| compound | space group | case | functional | remark | E_surf [J/m2] |
|---|---|---|---|---|---|
| ScZr3C3Sb | #186 | (0001) facet | DFT (r2SCAN) | - | 1.21 |
| Y2O2Te | I4/mmm | (105) surface | DFT (r2SCAN) | - | 0.83 |
| Ba8BiZn4W3O24 | #221 | (211) facet | DFT (r2SCAN) | perhaps lowered by a distortion | 1.02 |
| Ti6Hg7N3 | #166 | (0001) facet | DFT (r2SCAN) | - | 0.28 |
| Zn3Ge2Se4S3 | #20 | (401) facet | DFT (r2SCAN) | may be polar | 0.47 |
| BN | #186 | (10-10) facet | r2SCAN+rVV10 | - | 2.85 |
| Tl3PmCl6 | P21/c | (001) surface | r2SCAN+rVV10 | perhaps lowered by a distortion | 0.21 |
| Ta2W2Co2PbSn | #25 | (001) facet | DFT (r2SCAN) | - | 1.57 |
| Fe3Co8Si5 | Pm-3m | (110) surface | DFT (r2SCAN) | - | 2.08 |
| RhPdAuIn2 | #10 | (11-3) facet | r2SCAN+rVV10 | - | 1.31 |
| La3NTe3 | #12 | (11-1) facet | r2SCAN+rVV10 | - | 0.59 |
| HfPt5Si | #123 | (001) facet | DFT (r2SCAN) | - | 1.49 |
| Ti2TaNbC4 | #186 | (10-11) facet | DFT (r2SCAN) | - | 2.53 |
| Be2BPN4 | I-4 | (112) surface | DFT-PBEsol | - | 2.92 |
| ScGa3Al2 | #115 | (101) facet | DFT (r2SCAN) | - | 0.90 |
| Zr3SiC2 | #194 | (20-21) facet | DFT (r2SCAN) | - | 2.00 |
| Mn5FeCo6 | #65 | (110) facet | DFT (r2SCAN) | - | 2.46 |
| Y7Pd3 | #186 | (10-12) facet | DFT (r2SCAN) | - | 1.05 |
| Cs2PdTe2 | #12 | (110) facet | DFT (r2SCAN) | - | 0.20 |
| Rb2PdGeO4 | #86 | (101) facet | DFT (r2SCAN) | - | 0.51 |
| Zr4W5Mo3 | #166 | (11-23) facet | DFT (r2SCAN) | - | 3.08 |
| B2 NiSi | #221 | (100) facet, no spin | DFT (r2SCAN) | - | 0.41 |
| Na7Mg8CdOF23 | #6 | (100) facet | DFT (r2SCAN) | - | 0.79 |
| GaAlF6 | R-3 | (10-14) surface | DFT (r2SCAN) | - | 1.04 |
| MgZrN2 | #141 | (100) facet | DFT (r2SCAN) | - | 1.31 |
| La3Tm2Ru2 | #15 | (100) facet, another cut | DFT (r2SCAN) | - | 0.82 |
| LiPtSc6I12 | #148 | (11-20) facet | r2SCAN+rVV10 | - | 0.23 |
| NaCaCuSi | #31 | (101) facet | DFT (r2SCAN) | - | 0.52 |
| LiPdAl2 | #225 | (331) facet | DFT (r2SCAN) | - | 1.23 |
| Sc3MoO6 | R-3 | (21-31) surface | r2SCAN+U | - | 1.45 |
| MgSnP2 | #33 | (110) facet | DFT (r2SCAN) | - | 0.76 |
| ZrGaAl2 | #123 | (212) facet | DFT (r2SCAN) | - | 1.21 |